Computed values

At the optB88-vdW//rev-vdW-DF2 level, the reaction SiH4* → SiH3* + H* on Si-terminated PtSi(011) (axes b < a < c) precovered with 10.1 F per nm² (1.58 nm² cell) (remark: the same calculation in rev-vdW-DF2 missed its lab check on clean surfaces' barriers; the layer has a lower arrangement that the search missed; the surface itself rearranges; counts from the reactant's rearranged layer; the top may be too high, as its layer is in a higher form than the reactant's; may include a further rebuilding of the surface; the barrier may be too low, as DFT didn't follow the whole path; it binds differently on the clean surface) shows a change in transition-state energy from the clean surface, with both energies relative to the gas of 0.59 eV.
According to r2SCAN+rVV10 + transition-state theory with a kT/h prefactor, an O vacancy near the interface of orthorhombic Hf0.5Zr0.5O2(100) on amorphous Al2O3 (1.3 Å into the amorphous Al2O3 from interface 1, total charge 0, reaction: the O vacancy + H2 → 2 H on its cations) (remark: one path at one site in one model; the H2 is bound to the site; not checked against measurements) has a log10 of the reverse-reaction rate per second with zero-point vibrational energy correction, 125 °C of -14.3 and a log10 of the reverse-reaction rate per second with zero-point vibrational energy correction, 400 °C of -3.0.